Within HSE06, with r²SCAN's spin-orbit correction, MgSnN$_2$ (magnesium tin nitride) in P4/m (wavelength: 470, thickness: 500, diameter: 20, bias: 1.2, gap: HSE06, bands: semilocal) is found to have a computed photodiode E$_g$ of 2.08 eV. Y$_2$CS in P6$_3$/mmc (wavelength: 850, thickness: 600, diameter: 5, bias: 1.2, gap: HSE06, bands: hse06) was studied in HSE06, with r²SCAN's spin-orbit correction, where its computed photodiode E$_g$ equals 0.66 eV. RbNbS2 in P63/mmc (wavelength: 850, thickness: 1500, diameter: 20, bias: 2, gap: HSE06, bands: hse06) was studied in HSE06, with r²SCAN's spin-orbit correction, where its computed photodiode E$_g$ equals 1.23 eV. orthorhombic LaInO3 in Pnma (wavelength: 213, thickness: 1200, diameter: 40, bias: 3, gap: HSE06, bands: semilocal) was studied in HSE06, with r²SCAN's spin-orbit correction, where its computed photodiode E$_g$ equals 4.34 eV. Within HSE06, with r²SCAN's spin-orbit correction, Tl$_2$HgS$_4$ in I$\bar{4}$2m (wavelength: 940, thickness: 800, diameter: 10, bias: 2.8, gap: HSE06, bands: hse06) is found to have a computed photodiode E$_g$ of 1.05 eV. Ca$_2$ScIn$_2$GaO$_8$ in Cm was studied in HSE06, with r²SCAN's spin-orbit correction, where its computed photodiode E$_g$ equals 3.27 eV. Cd4SnGe2SiAs8 in P2 was studied in HSE06, with r²SCAN's spin-orbit correction, where its computed photodiode E$_g$ equals 0.63 eV. Within HSE06, with r²SCAN's spin-orbit correction, ZrMo$_2$O$_8$ (zirconium molybdate) in C2/m (wavelength: 213, thickness: 1000, diameter: 30, bias: 2, gap: HSE06, bands: semilocal) is found to have a computed photodiode E$_g$ of 4.29 eV. NaSr$_2$SbS$_4$ in Cm (wavelength: 580, thickness: 500, diameter: 5, bias: 0, gap: HSE06, bands: semilocal) was studied in HSE06, with r²SCAN's spin-orbit correction, where its computed photodiode E$_g$ equals 1.95 eV. BaCeN$_2$ in P6$_3$/mmc was studied in HSE06, with r²SCAN's spin-orbit correction, where its computed photodiode E$_g$ equals 1.51 eV. tolovkite (IrSbS) (wavelength: 355, thickness: 2000, diameter: 80, bias: 5, gap: HSE06, bands: semilocal) was studied in HSE06, with r²SCAN's spin-orbit correction, where its computed photodiode E$_g$ equals 2.08 eV. Within HSE06, with r²SCAN's spin-orbit correction and a shift set by hand, MgSiAs2 in C222 (wavelength: 850, thickness: 600, diameter: 5, bias: 1.2, gap: HSE06, bands: hse06, shift: -0.3) (remark: with an input set by hand) is found to have a computed photodiode E$_g$ of 1.24 eV. Within HSE06, with r²SCAN's spin-orbit correction, CsZnInAs$_2$ in Pnma (wavelength: 850, thickness: 1500, diameter: 30, bias: 3, gap: HSE06, bands: hse06) is found to have a computed photodiode E$_g$ of 0.72 eV. pyrochlore lanthanum stannate (wavelength: 193, thickness: 2000, diameter: 50, bias: 3, gap: HSE06, bands: semilocal) was studied in HSE06, with r²SCAN's spin-orbit correction, where its computed photodiode E$_g$ equals 4.47 eV. Within HSE06, with r²SCAN's spin-orbit correction, LiBaYSe$_3$ in Cmcm is found to have a computed photodiode E$_g$ of 2.16 eV. Within HSE06, with r²SCAN's spin-orbit correction, In$_2$Al$_3$BiSb$_4$ in R3m (wavelength: 980, thickness: 1000, diameter: 20, bias: 1, gap: HSE06, bands: hse06) is found to have a computed photodiode E$_g$ of 0.82 eV. InB3O6 in R-3 (wavelength: 193, thickness: 1200, diameter: 40, bias: 3, gap: HSE06, bands: semilocal) was studied in HSE06, with r²SCAN's spin-orbit correction, where its computed photodiode E$_g$ equals 5.70 eV. Within HSE06, with r²SCAN's spin-orbit correction, RbTaS2 in P63/mmc, no. 194 (wavelength: 850, thickness: 1500, diameter: 20, bias: 2, gap: HSE06, bands: hse06) is found to have a computed photodiode E$_g$ of 1.12 eV. HgCdSi$_2$As$_4$ in I$\bar{4}$ (wavelength: 940, thickness: 600, diameter: 5, bias: 1.2, gap: HSE06, bands: hse06) was studied in HSE06, with r²SCAN's spin-orbit correction, where its computed photodiode E$_g$ equals 0.92 eV. Tl$_2$Si$_2$O$_7$ in C2/m (wavelength: 248, thickness: 2000, diameter: 80, bias: 5, gap: HSE06, bands: semilocal) was studied in HSE06, with r²SCAN's spin-orbit correction, where its computed photodiode E$_g$ equals 2.60 eV. ZrGeO$_4$ (zirconium germanate) in Cmmm (wavelength: 193, thickness: 1200, diameter: 40, bias: 3, gap: HSE06, bands: semilocal) was studied in HSE06, with r²SCAN's spin-orbit correction, where its computed photodiode E$_g$ equals 3.07 eV. rhombohedral Al4C3 in R-3m (wavelength: 355, thickness: 2000, diameter: 50, bias: 3, gap: HSE06, bands: semilocal) was studied in HSE06, without spin-orbit coupling, where its computed photodiode E$_g$ equals 2.16 eV. Within HSE06, with r²SCAN's spin-orbit correction, TlInAl2As4 in I-4 (wavelength: 630, thickness: 600, diameter: 10, bias: 0.5, gap: HSE06, bands: semilocal) is found to have a computed photodiode E$_g$ of 1.06 eV. Within G0W0 from r²SCAN, without spin-orbit coupling, TiSi39C40 in Pm (wavelength: 355, thickness: 2000, diameter: 80, bias: 5, gap: G0W0, bands: semilocal) is found to have a computed photodiode E$_g$ of 3.25 eV. InAl4Bi2Sb3 in I-4m2 was studied in HSE06, with r²SCAN's spin-orbit correction, where its computed photodiode E$_g$ equals 0.74 eV.